Compound & Symmetry & Method & Remark & Compression modulus [GPa] \\
\hline
Mn$_5$S$_4$Se & Cm & SevenNet-0 (machine-learned potential) & not the ground state & 55 \\
LuBiV2O8 & I-4m2 & LDA & - & 146 \\